Within HSE, orthorhombic ThCs2F6 [No. 44] is found to have a V/N of 24 Å³/atom.
orthorhombic CrTl2KO4 [No. 44] was studied in r²SCAN+U, where its crystal density equals 5.89 g/cm^3, its formation energy with respect to competing phases equals 79 meV atom⁻¹ and its total DOS at the Fermi energy equals 0.05 per eV per atom.